When a Hf atom (bonded to 3 N and 5 C, and to Ge of the surface) of intact adsorbed HfCp(NMe2)3 on Ge(100)-p(2×2) (clean, buckled dimers) (0.78 nm⁻² coverage) is calculated with r²SCAN on r²SCAN+rVV10 geometries (remark: partly dissociated, with a bond stretched by over 18%; less sure, as electrons probably drifted into a level that the hole pulls down), the Bader charge on Hf in the core-hole state, including the charge of the hole is 1.95 e and the change in adsorbate Bader electron population from the ground state to the core-hole state (overestimates electron transfer) is 0.61.

We ran r²SCAN on r²SCAN+rVV10 geometries on a surface Hf atom (bonded to 5 O, and to F of the adsorbate; 0.9 Å below the adsorbate-free surface's top heavy atom) beside intact adsorbed SF6 on clean monoclinic HfO2(001) surface (0.95 nm⁻² coverage) (remark: the surface is metastable, as it has a lower form) and found that its Hf Bader charge (ground state) is 2.60 e and its Bader charge on Hf in the core-hole state, including the charge of the hole is 2.74 e.

When a Hf atom (in C4H11HfO2; bonded to H and 2 O, and to 2 O of the surface) of the adsorbed product of the step O-Hf(OEt)3* → O-HfH(OEt)2* + MeCH=O (earlier: Hf(OEt)4 monomer binds at O-H and loses OEt as EtOH) on low-cristobalite SiO2 (101) facet terminated by single silanols at 4.9/nm² (0.61 nm⁻² coverage) is calculated with r²SCAN on r²SCAN+rVV10 geometries (remark: the product may have lower forms), the Hf Bader charge (ground state) is 2.48 e, the Bader charge on Hf in the core-hole state, including the charge of the hole is 2.57 e and the change in adsorbate Bader electron population from the ground state to the core-hole state (overestimates electron transfer) is 0.27.

We ran r2SCAN on F on O's site next to Y on Hf's site in HfZrO4 (space group Pc) (polar orthorhombic phase, Hf and Zr in alternate (001) planes, charge 0, on the O site with 2 Hf at 2.04 to 2.13 Å and 1 Zr at 2.17 Å) and found that its Q_Hf (Bader, single atom at r = 3.0 Å from the defect centre) is 2.66 e, its mean QTAIM charge q(O) of 2 atoms 3.1 Å from the centre of the defect is -1.33 e, its mean QTAIM charge q(O) of 2 atoms 3.3 Å from the centre of the defect is -1.35 e, its Q_O (Bader, single atom at r = 3.4 Å from the defect centre) is -1.32 e, its Q_O (Bader, single atom at r = 3.5 Å from the defect centre) is -1.34 e and its Q_O (Bader, single atom at r = 4.8 Å from the defect centre) is -1.34 e.